Simulation summary

We ran DFT (PBEsol) on orthorhombic Hf$_{2}$ZnC in Cmcm and found that its Debye temperature from elastic wave velocities is 329.6 K. When a phosphorus dopant on a bismuth site in monoclinic Y$_{4}$GeBiSe$_{2}$ in P2/m (1 out of 4) is calculated with r2SCAN meta-GGA, the DOS near E$_{F}$ (about ±0.4 eV) is 0.256 states/eV per atom. We ran r2SCAN+rVV10 on a beryllium dopant on a silicon site in gupeiite (triiron silicide) (1 out of 8) (remark: doubtful) and found that its net spin magnetization integrated over the cell is 52.67 μB. We ran PBEsol+SOC on tetragonal SnGe$_{4}$SiN$_{8}$ in I-4 and found that its calculated largest energy gap near the Fermi level is 1.749 eV and its calculated energy gap between occupied and unoccupied states is 1.749 eV. When the (110) surface of NaAg2Cl3 in I4/mmm (11.0 Å film) is calculated with MACE-MPA-0 (machine-learned potential), the surface energy per unit area is 0.14 J/m2. When a hafnium dopant on an aluminum site in scandium aluminate perovskite in Pnma (1 out of 8) is calculated with HSE06 hybrid DFT, the ΔE$_{sub}$ is 2.29 eV. When neutral interstitial barium in tetragonal BaAlGeF in P4/nmm (pure-element reservoirs, 32-atom supercell) is calculated with r2SCAN+rVV10 (remark: doubtful), the defect formation energy is 3.31 eV. When tetragonal MnFe$_{2}$Ni(1 0 0) surface in I4/mmm (thickness t = 3.5 Å) is calculated with HSE06 hybrid DFT (remark: doubtful: it includes the strain energy of another functional's geometry), the surface energy per unit area is 1.07 J/m2. When a ruthenium dopant on an iron site (site 3 of 5) in monoclinic Fe$_{5}$Co$_{3}$Pt$_{8}$ in Pm (1 out of 10) is calculated with r2SCAN meta-GGA, the lattice constant a is 5.426 angstrom, the b-axis lattice constant is 3.749 angstrom, the lattice parameter c is 11.17 angstrom, the average nearest-neighbor distance at the 12-coordinate dopant site is 2.707 angstrom and the change in average atomic volume is 0.489 %. When tetragonal Mg$_{2}$PdNi in P4/mmm is calculated with r2SCAN meta-GGA, the DOS near E$_{F}$ (about ±0.4 eV) is 0.358 states/eV per atom. When SnBiSe3 in P21/m is calculated with r2SCAN meta-GGA, the V/N is 29.4 Å³/atom. We ran PET-OMat-S (machine-learned potential) on monoclinic SnSi$_{6}$C(0 1 0) surface in Cm (thickness t = 9.1 Å) and found that its surface energy per unit area is 0.94 J/m2.